Relaxed structures from a DFT study of a neutral B atom on In's site in clean InAs(110)

They can include metastable forms and reference structures, such as a clean host or a free molecule. Learned potentials proposed many of the starting structures, and made any amorphous part.

A slab (As54BH12In53), relaxed in r2SCAN+rVV10 with the first 24 atoms held:
120
Lattice="12.9031 0 0 0 12.1652 0 0 0 32.5" pbc="T T F"
H 0 1.01 6
H 4.301 1.01 6
H 8.602 1.01 6
H 0 7.093 6
H 4.301 7.093 6
H 8.602 7.093 6
H 2.151 3.679 6.18
H 6.452 3.679 6.18
H 10.753 3.679 6.18
H 2.151 9.761 6.18
H 6.452 9.761 6.18
H 10.753 9.761 6.18
In 0 0 7.429
In 4.301 0 7.429
In 8.602 0 7.429
As 2.151 4.562 7.429
As 6.452 4.562 7.429
As 10.753 4.562 7.429
In 0 6.083 7.429
In 4.301 6.083 7.429
In 8.602 6.083 7.429
As 2.151 10.645 7.429
As 6.452 10.645 7.429
As 10.753 10.645 7.429
In 2.151 2.936 9.517
In 6.451 2.936 9.517
In 10.752 2.936 9.52
In 2.151 9.021 9.521
In 6.451 9.021 9.521
In 10.753 9.022 9.521
As 0.001 1.415 9.618
As 4.301 1.415 9.616
As 8.601 1.415 9.618
As -0.001 7.501 9.615
As 4.301 7.499 9.619
As 8.603 7.5 9.615
As 2.151 4.449 11.685
As 6.451 4.449 11.685
As 10.753 4.442 11.694
In 8.604 5.964 11.742
In 12.901 5.964 11.742
As 2.15 10.526 11.696
As 6.452 10.526 11.696
As 10.753 10.531 11.694
In 4.301 12.045 11.744
In 4.301 5.968 11.753
In 0.001 12.048 11.751
In 8.601 12.048 11.751
In 2.151 2.937 13.844
In 6.451 2.937 13.844
As 0.003 1.413 13.887
As 4.301 1.416 13.873
As 8.599 1.413 13.887
In 10.753 2.929 13.857
As 4.301 7.494 13.893
As 8.605 7.493 13.875
As 12.9 7.493 13.875
In 2.148 9.012 13.859
In 6.453 9.012 13.859
In 10.753 9.016 13.854
As 10.753 4.429 16.028
As 2.149 4.457 16.001
As 6.453 4.457 16.001
In 4.301 5.977 16.045
In 8.613 5.968 16.016
In 12.892 5.968 16.016
As 2.151 10.523 16.022
As 6.451 10.523 16.022
As 10.753 10.531 16.015
In 0.002 12.045 16.026
In 4.301 12.043 16.004
In 8.6 12.045 16.026
As 4.301 1.406 18.14
In 2.15 2.926 18.144
In 6.452 2.926 18.144
As 8.615 7.514 18.144
As 12.89 7.514 18.143
As 0.009 1.399 18.175
As 8.593 1.398 18.175
In 10.752 2.915 18.198
As 4.301 7.508 18.195
In 2.144 9.024 18.197
In 6.458 9.024 18.197
In 10.753 9.059 18.206
As 2.14 4.434 20.295
As 6.462 4.434 20.295
As 10.753 4.43 20.349
In 4.301 5.935 20.304
In 8.611 5.974 20.263
In 12.894 5.974 20.263
In 4.301 12.014 20.252
In 0.043 12.078 20.346
In 8.559 12.078 20.346
As 2.164 10.476 20.396
As 6.438 10.476 20.396
As 10.753 10.586 20.368
As 4.301 1.373 22.411
As 8.626 7.539 22.395
As 12.879 7.539 22.395
As 0.044 1.5 22.501
As 8.558 1.5 22.5
In 2.246 2.999 22.521
In 6.356 2.999 22.522
In 10.752 2.988 22.594
As 4.301 7.301 22.609
In 2.183 8.944 22.607
In 6.419 8.944 22.607
In 10.752 9.082 22.561
B 4.301 5.658 23.802
In 0.132 5.567 24.099
In 8.47 5.567 24.099
In 0.022 11.629 24.139
In 4.301 11.582 24.136
In 8.58 11.63 24.139
As 2.664 4.65 24.578
As 5.938 4.65 24.579
As 10.753 4.353 24.859
As 2.151 10.314 24.884
As 6.451 10.314 24.884
As 10.752 10.375 24.872

A slab (As54BH12In53), relaxed in r2SCAN+rVV10 with the first 24 atoms held:
120
Lattice="12.9031 0 0 0 12.1652 0 0 0 32.5" pbc="T T F"
H 0 1.01 6
H 4.301 1.01 6
H 8.602 1.01 6
H 0 7.093 6
H 4.301 7.093 6
H 8.602 7.093 6
H 2.151 3.679 6.18
H 6.452 3.679 6.18
H 10.753 3.679 6.18
H 2.151 9.761 6.18
H 6.452 9.761 6.18
H 10.753 9.761 6.18
In 0 0 7.429
In 4.301 0 7.429
In 8.602 0 7.429
As 2.151 4.562 7.429
As 6.452 4.562 7.429
As 10.753 4.562 7.429
In 0 6.083 7.429
In 4.301 6.083 7.429
In 8.602 6.083 7.429
As 2.151 10.645 7.429
As 6.452 10.645 7.429
As 10.753 10.645 7.429
In 2.151 2.942 9.527
In 6.453 2.938 9.519
In 10.751 2.938 9.519
In 2.151 9.019 9.519
In 6.45 9.02 9.521
In 10.754 9.02 9.521
As 0 1.42 9.612
As 4.301 1.42 9.612
As 8.602 1.416 9.616
As 0 7.496 9.619
As 4.301 7.496 9.619
As 8.602 7.5 9.616
As 2.15 4.443 11.709
As 6.454 4.445 11.691
As 10.75 4.445 11.691
In 8.602 5.966 11.747
As 2.151 10.53 11.689
As 6.449 10.528 11.694
As 10.756 10.528 11.694
In 8.602 12.044 11.743
In 0.001 12.051 11.738
In 4.3 12.051 11.738
In 0 5.962 11.751
In 4.301 5.962 11.751
In 2.15 9.014 13.848
As 4.303 1.421 13.868
As 8.602 1.399 13.883
As 12.901 1.42 13.868
In 2.15 2.938 13.883
In 6.461 2.934 13.853
In 10.744 2.934 13.853
As 0.002 7.493 13.886
As 4.299 7.493 13.886
As 8.602 7.501 13.878
In 6.449 9.014 13.855
In 10.755 9.014 13.855
As 6.461 4.464 16.005
As 10.744 4.464 16.005
In 0.002 5.968 16.029
In 4.299 5.968 16.029
In 8.602 5.999 16.036
As 2.151 10.524 16.011
As 6.441 10.509 16.029
As 10.763 10.509 16.029
In 4.304 12.042 15.99
In 8.602 12.026 16.02
In 12.901 12.042 15.99
As 2.151 4.447 16.058
As 4.308 1.43 18.104
As 8.602 1.422 18.134
As 12.896 1.43 18.104
In 2.151 2.934 18.232
In 6.457 2.953 18.164
In 10.747 2.953 18.164
As 0.025 7.455 18.201
As 4.276 7.455 18.201
As 8.602 7.556 18.169
In 2.151 9.006 18.171
In 6.409 9.03 18.225
In 10.795 9.03 18.225
As 6.461 4.485 20.311
As 10.742 4.485 20.311
In 0.059 5.916 20.347
In 4.242 5.916 20.347
In 8.602 6.043 20.307
As 2.151 10.51 20.328
In 0.055 12.118 20.259
In 4.246 12.118 20.259
In 8.602 12.059 20.263
As 6.411 10.573 20.369
As 10.793 10.573 20.369
As 2.15 4.223 20.56
As 0.342 1.704 22.272
As 3.958 1.704 22.272
B 2.15 2.93 22.284
As 8.602 1.512 22.357
In 6.357 2.971 22.483
In 10.848 2.971 22.483
As 0.01 7.521 22.476
As 4.29 7.521 22.477
As 8.602 7.578 22.487
In 2.15 9.072 22.581
In 6.42 9.096 22.595
In 10.784 9.095 22.595
In 0.022 5.385 23.976
In 4.279 5.385 23.976
In 0.117 11.879 23.988
In 4.184 11.879 23.988
In 8.602 5.523 24.105
In 8.602 11.73 24.071
As 2.15 3.831 24.189
As 6.447 4.22 24.824
As 10.757 4.22 24.824
As 2.151 10.481 24.828
As 6.352 10.602 24.777
As 10.852 10.601 24.777

A slab (As54BH12In53), relaxed in r2SCAN+rVV10 with the first 24 atoms held:
120
Lattice="12.9031 0 0 0 12.1652 0 0 0 32.5" pbc="T T F"
H 0 1.01 6
H 4.301 1.01 6
H 8.602 1.01 6
H 0 7.093 6
H 4.301 7.093 6
H 8.602 7.093 6
H 2.151 3.679 6.18
H 6.452 3.679 6.18
H 10.753 3.679 6.18
H 2.151 9.761 6.18
H 6.452 9.761 6.18
H 10.753 9.761 6.18
In 0 0 7.429
In 4.301 0 7.429
In 8.602 0 7.429
As 2.151 4.562 7.429
As 6.452 4.562 7.429
As 10.753 4.562 7.429
In 0 6.083 7.429
In 4.301 6.083 7.429
In 8.602 6.083 7.429
As 2.151 10.645 7.429
As 6.452 10.645 7.429
As 10.753 10.645 7.429
In 2.152 2.943 9.52
In 6.45 2.943 9.52
In 10.752 2.936 9.518
In 2.154 9.014 9.518
In 6.448 9.014 9.518
In 10.752 9.018 9.518
As 0.003 1.419 9.616
As 4.301 1.421 9.612
As 8.599 1.419 9.616
As -0.001 7.498 9.614
As 4.301 7.488 9.633
As 8.603 7.498 9.614
As 10.753 4.43 11.699
As 2.149 4.455 11.691
As 6.453 4.455 11.691
In 8.612 5.966 11.745
In 12.893 5.966 11.745
As 2.154 10.524 11.688
As 6.448 10.524 11.688
As 10.753 10.538 11.681
In 0.005 12.045 11.741
In 4.301 12.045 11.734
In 8.597 12.045 11.742
In 4.301 5.972 11.789
In 2.151 2.925 13.837
In 6.451 2.925 13.837
As 0.014 1.391 13.887
As 4.301 1.404 13.868
As 8.589 1.391 13.887
In 10.753 2.902 13.857
As 4.301 7.495 13.946
As 8.612 7.519 13.862
As 12.893 7.519 13.862
In 2.155 9.018 13.853
In 6.447 9.019 13.853
In 10.753 9.057 13.861
As 10.753 4.449 15.99
As 2.146 4.462 15.976
As 6.457 4.462 15.976
In 8.609 5.974 15.982
In 12.896 5.974 15.983
As 10.753 10.592 16.02
In 4.301 12.031 15.997
In 4.301 5.959 16.102
As 2.178 10.474 16.052
As 6.424 10.474 16.052
In 0.052 12.06 16.057
In 8.55 12.06 16.057
As 4.301 1.436 18.105
As 0.059 1.516 18.148
As 8.543 1.515 18.148
As 8.612 7.511 18.112
As 12.893 7.511 18.112
In 10.752 2.957 18.167
In 2.231 3.055 18.197
In 6.371 3.055 18.197
In 2.213 8.916 18.209
In 6.388 8.916 18.209
In 10.752 9.05 18.154
As 4.301 7.241 18.444
In 0.086 5.981 20.231
B 4.301 5.999 20.201
In 8.516 5.981 20.231
In 0.011 12.102 20.232
In 4.301 12.071 20.225
In 8.591 12.102 20.232
As 10.753 4.477 20.314
As 2.51 4.729 20.268
As 6.092 4.729 20.268
As 2.149 10.542 20.271
As 6.453 10.542 20.271
As 10.753 10.576 20.298
As 4.301 7.281 21.931
As 4.301 1.447 22.378
As 0.068 1.534 22.353
As 8.534 1.534 22.353
In 2.235 3.095 22.434
In 6.367 3.095 22.434
As 8.614 7.521 22.375
As 12.891 7.521 22.375
In 2.216 8.934 22.375
In 6.386 8.934 22.375
In 10.752 2.976 22.521
In 10.752 9.069 22.494
In 4.301 5.572 23.938
In 0.068 11.638 23.977
In 4.301 11.582 24.012
In 8.534 11.638 23.977
In 8.608 5.555 24.083
In 12.897 5.556 24.083
As 2.178 10.243 24.695
As 6.424 10.243 24.695
As 10.753 10.464 24.743
As 2.179 4.319 24.797
As 6.423 4.319 24.797
As 10.753 4.275 24.842

A slab (As54BH12In53), relaxed in r2SCAN+rVV10 with the first 24 atoms held:
120
Lattice="12.9031 0 0 0 12.1652 0 0 0 32.5" pbc="T T F"
H 0 1.01 6
H 4.301 1.01 6
H 8.602 1.01 6
H 0 7.093 6
H 4.301 7.093 6
H 8.602 7.093 6
H 2.151 3.679 6.18
H 6.452 3.679 6.18
H 10.753 3.679 6.18
H 2.151 9.761 6.18
H 6.452 9.761 6.18
H 10.753 9.761 6.18
In 0 0 7.429
In 4.301 0 7.429
In 8.602 0 7.429
As 2.151 4.562 7.429
As 6.452 4.562 7.429
As 10.753 4.562 7.429
In 0 6.083 7.429
In 4.301 6.083 7.429
In 8.602 6.083 7.429
As 2.151 10.645 7.429
As 6.452 10.645 7.429
As 10.753 10.645 7.429
In 6.46 2.938 9.519
In 10.744 2.938 9.519
In 2.151 9.017 9.513
In 6.446 9.019 9.518
In 10.758 9.019 9.518
As 0 1.425 9.612
As 4.301 1.425 9.612
As 8.602 1.403 9.622
In 2.15 2.952 9.552
As 0.004 7.496 9.616
As 4.297 7.495 9.616
As 8.602 7.51 9.607
As 6.461 4.47 11.676
As 10.743 4.47 11.676
In 0.006 5.965 11.747
In 4.295 5.965 11.747
As 2.151 10.521 11.684
As 6.436 10.51 11.7
As 10.769 10.51 11.7
In 0.004 12.044 11.729
In 4.298 12.044 11.73
In 8.602 12.016 11.745
As 2.15 4.438 11.762
In 8.602 6.005 11.752
As 4.305 1.429 13.845
As 8.602 1.416 13.848
As 12.899 1.429 13.845
In 6.458 2.939 13.817
In 10.746 2.939 13.817
In 2.15 9.001 13.838
As 0.03 7.442 13.916
As 4.271 7.442 13.916
As 8.602 7.562 13.877
In 6.397 9.029 13.892
In 10.807 9.028 13.891
In 2.15 2.928 13.954
In 0.081 0.002 16.04
In 4.22 0.002 16.04
As 6.459 4.457 15.969
As 10.745 4.457 15.969
In 0.061 5.868 16.048
In 4.24 5.868 16.048
In 8.602 5.989 15.975
As 2.15 10.546 15.976
As 6.393 10.627 16.008
As 10.811 10.627 16.008
In 8.602 12.07 15.997
As 2.151 4.202 16.324
As 8.602 1.482 18.096
As 0.356 1.703 18.091
As 3.945 1.703 18.091
B 2.15 2.953 18.099
In 6.355 2.953 18.125
In 10.849 2.953 18.125
As 4.303 7.515 18.084
As 8.602 7.542 18.09
As 12.901 7.515 18.084
In 2.151 9.029 18.128
In 6.442 9.053 18.116
In 10.761 9.053 18.116
As 2.15 4.185 19.88
In 0.078 0.014 20.143
In 4.223 0.014 20.143
In 0.055 5.863 20.109
In 4.246 5.863 20.109
In 8.602 5.979 20.191
As 6.395 10.628 20.217
As 10.809 10.628 20.217
In 8.602 12.089 20.199
As 6.458 4.432 20.293
As 10.746 4.432 20.293
As 2.151 10.55 20.273
As 0.03 7.474 22.238
As 4.272 7.474 22.239
In 2.15 2.945 22.29
As 8.602 7.587 22.29
As 4.312 1.435 22.366
As 8.602 1.416 22.395
As 12.892 1.435 22.366
In 6.397 9.061 22.384
In 10.807 9.06 22.385
In 6.464 2.959 22.519
In 10.74 2.959 22.52
In 2.151 9.027 22.46
In 4.312 5.555 23.988
In 8.602 5.625 24.013
In 12.892 5.555 23.988
In 0.011 11.603 24.036
In 4.29 11.603 24.036
In 8.602 11.554 24.039
As 2.151 4.238 24.605
As 6.427 10.282 24.744
As 10.778 10.283 24.744
As 6.469 4.329 24.791
As 10.736 4.33 24.791
As 2.151 10.308 24.781

A slab (As54BH12In53), relaxed in r2SCAN+rVV10 with the first 24 atoms held:
120
Lattice="12.9031 0 0 0 12.1652 0 0 0 32.5" pbc="T T F"
H 0 1.01 6
H 4.301 1.01 6
H 8.602 1.01 6
H 0 7.093 6
H 4.301 7.093 6
H 8.602 7.093 6
H 2.151 3.679 6.18
H 6.452 3.679 6.18
H 10.753 3.679 6.18
H 2.151 9.761 6.18
H 6.452 9.761 6.18
H 10.753 9.761 6.18
In 0 0 7.429
In 4.301 0 7.429
In 8.602 0 7.429
As 2.151 4.562 7.429
As 6.452 4.562 7.429
As 10.753 4.562 7.429
In 0 6.083 7.429
In 4.301 6.083 7.429
In 8.602 6.083 7.429
As 2.151 10.645 7.429
As 6.452 10.645 7.429
As 10.753 10.645 7.429
In 6.456 2.938 9.504
In 10.748 2.938 9.504
In 2.151 9.003 9.501
In 6.405 9.031 9.541
In 10.799 9.032 9.541
As 0.004 1.442 9.59
As 4.297 1.442 9.59
As 8.602 1.422 9.6
In 2.151 2.961 9.589
As 0.03 7.445 9.648
As 4.271 7.445 9.648
As 8.602 7.552 9.601
As 2.151 10.544 11.649
As 6.459 4.466 11.65
As 10.745 4.466 11.65
In 8.602 5.997 11.706
As 6.388 10.621 11.676
As 10.816 10.621 11.676
In 8.602 12.054 11.725
In 0.062 5.87 11.777
In 4.239 5.87 11.777
In 0.085 12.163 11.766
In 4.217 12.164 11.766
As 2.15 4.2 11.999
As 8.602 1.472 13.813
As 0.356 1.7 13.808
As 3.946 1.701 13.808
B 2.151 2.95 13.783
In 6.358 2.948 13.793
In 10.847 2.948 13.793
As -0.001 7.514 13.812
As 4.302 7.514 13.812
As 8.602 7.55 13.816
In 2.15 9.024 13.794
In 6.439 9.053 13.787
In 10.766 9.053 13.787
As 2.151 4.203 15.558
In 0.06 5.867 15.847
In 4.241 5.867 15.847
In 0.082 0.008 15.865
In 4.219 0.008 15.865
As 6.46 4.457 15.942
As 10.744 4.457 15.942
In 8.602 5.992 15.927
As 2.151 10.552 15.936
As 6.391 10.632 15.892
As 10.813 10.632 15.892
In 8.602 12.072 15.917
In 2.151 2.936 17.934
As 0.029 7.449 17.978
As 4.272 7.448 17.978
As 8.602 7.567 18.024
In 6.398 9.036 18.012
In 10.806 9.036 18.012
As 4.305 1.437 18.059
As 8.602 1.422 18.064
As 12.899 1.437 18.059
In 6.459 2.948 18.101
In 10.745 2.948 18.101
In 2.151 9.007 18.075
As 2.151 4.439 20.124
In 0.004 5.979 20.147
In 4.297 5.979 20.147
As 6.462 4.465 20.248
As 10.742 4.465 20.248
In 8.602 6.019 20.154
As 2.151 10.507 20.24
As 6.438 10.494 20.216
As 10.767 10.494 20.216
In 0.001 12.043 20.164
In 4.3 12.043 20.165
In 8.603 12.02 20.16
As 4.306 1.438 22.302
As 8.602 1.414 22.31
As 12.899 1.438 22.302
As 0.005 7.51 22.311
As 4.297 7.51 22.311
As 8.602 7.524 22.332
In 2.151 2.964 22.359
In 6.462 2.959 22.45
In 10.742 2.959 22.45
In 2.151 9.04 22.468
In 6.444 9.041 22.453
In 10.761 9.041 22.453
In 4.306 5.528 24.002
In 8.602 5.541 24.024
In 12.899 5.529 24.002
In 0.005 11.642 24.018
In 4.296 11.641 24.018
In 8.602 11.621 24.026
As 2.151 4.231 24.692
As 6.454 4.255 24.765
As 10.751 4.255 24.766
As 2.151 10.358 24.769
As 6.442 10.351 24.759
As 10.763 10.351 24.759
